Simulation summary

GaAl2P3 in Cc / DFT-r2SCAN / largest principal value of the r2SCAN BTE lattice thermal conductivity tensor at 300 K 40.10 W m⁻¹ K⁻¹
Sr3Ta6Si4O26 in #189 / DFT-r2SCAN / largest principal value of the r2SCAN BTE lattice thermal conductivity tensor at 300 K 2.09 W m⁻¹ K⁻¹
ScSnH in Pnma, temperature: 300 / DFT-r2SCAN (remark: without scattering by electrons; metallic, and in good metals electrons carry most of the heat; the lattice part leaves out scattering by electrons, so may be too high) / largest principal value of the r2SCAN BTE lattice thermal conductivity tensor at 300 K 2.77 W m⁻¹ K⁻¹ / average lattice thermal conductivity κL at 300 K without isotope scattering (Boltzmann transport equation, r2SCAN) 2.15 W m⁻¹ K⁻¹ / κL along a at 300 K (BTE, r2SCAN) 1.42 W m⁻¹ K⁻¹ / lattice contribution to the thermal conductivity along b at 300 K (Boltzmann transport, r2SCAN meta-GGA) 2.77 W m⁻¹ K⁻¹ / κL along c at 300 K (r2SCAN-BTE) 2.05 W m⁻¹ K⁻¹
Te2O5 in #4 / r2SCAN+rVV10 / largest principal value of the r2SCAN BTE lattice thermal conductivity tensor at 300 K 9.81 W m⁻¹ K⁻¹